Computed values

r²SCAN+rVV10 gives the reaction Mo(cht)(CO)3 → Mo(cht)(CO)2* + CO* (Mo(cht)(CO)3 = tricarbonyl(cycloheptatriene)molybdenum) at a full inhibitor layer of trimethoxy(propyl)silane (bound by Si(nPr)(OMe)3 → SiC5H13O2* + CH3O*; 1.7 per nm²) on clean TiN(100) (1.78 nm² cell) a q_Bader of the reacting Ti atom at the transition state of 1.83 e, a q_Bader of the reacting Mo atom at the transition state of 1.34 e and a q_Bader of the reacting C atom at the transition state of 0.88 e.
r²SCAN+rVV10 predicts that the reaction Ru(tmm)(CO)3 → Ru(tmm)(CO)2* + CO* (Ru(tmm)(CO)3 = tricarbonyl(trimethylenemethane)ruthenium) at a full inhibitor layer of butanethiol (bound by BuSH → C4H9S* + H*; 2.5 per nm²), less one molecule per cell, on clean TiC(100) (1.21 nm² cell) has a q_Bader of the reacting Ti atom at the transition state of 1.76 e and a q_Bader of the reacting Ru atom at the transition state of 0.70 e.
r²SCAN+rVV10 predicts that the reaction C4H9S* + H2O → BuSH + OH* at a full inhibitor layer of butanethiol (bound by BuSH → C4H9S* + H*; 5.1 per nm²) on bare C54-TiSi2(001) (1.57 nm² cell) (remark: the slab has a lower form) has a q_Bader of the reacting Ti atom at the transition state of 1.35 e, a q_Bader of the reacting Si atom at the transition state of 0.90 e, a q_Bader of the reacting S atom at the transition state of -0.56 e, a q_Bader of the reacting O atom at the transition state of -1.34 e and a q_Bader of the reacting H atom at the transition state of 0.51 e.